First-principles data

DFT (r2SCAN) gives Sr2Mg3Al (P63/mmc) a net moment of 0.00 μB per atom.

DFT (r2SCAN) gives the (110) surface of TaNbTc2 (Fm-3m) a work function of 4.61 eV.

rev-vdW-DF2 gives ScTeI (Pmmn, #59) a calculated excess of a free layer's least direct gap over its band gap of 0.02 eV, a depth of a free layer's highest filled level below the vacuum's of 5.34 eV, a step in the vacuum level across a free layer of 0.00 eV, a calculated excess of a free layer's band gap over the crystal's of 0.15 eV and a net moment of a free layer of 0 μB per nm².

RPBE predicts that a (130)-oriented surface of Hf3Cu2Ge3 (Cmcm, #63) has an adsorption energy of whole CO2 in RPBE of -1.99 eV.